When a single Si adatom on monolayer 1T-PtSe2 is calculated with r2SCAN+rVV10 (remark: the program warned about an electronic state), the shortest distance to an Se atom at the transition state of the lowest-barrier hop is 2.45 Å, the z_TS − z_top(clean) for the lowest-barrier hop is 1.71 Å, the atoms-in-molecules (AIM) charge at the saddle point of the minimum-barrier hop is 0.68 e and the absolute Hirshfeld spin moment of the adatom at the saddle point of the easiest hop is 0.22 Bohr magnetons.